With r²SCAN, we obtain for Mo3Ir2NiSi3 [P3m1] an elastic modulus C33 of 317.3 GPa, an elastic modulus C44 of 52.71 GPa, a ν_VRH of 0.409, an aggregate compressional wave velocity VP of 5.189 km s⁻¹, a polycrystalline transverse sound velocity of 2.035 km s⁻¹ and an elastic-constant Debye temperature TD of 273.2 K.
Calculations on FeIn₄Sc₂Sn₂ [No. 139] with GGA-PBEsol yield an elastic modulus C33 of 139.8 GPa, an elastic modulus C44 of 4.77 GPa and a ν_VRH of 0.391.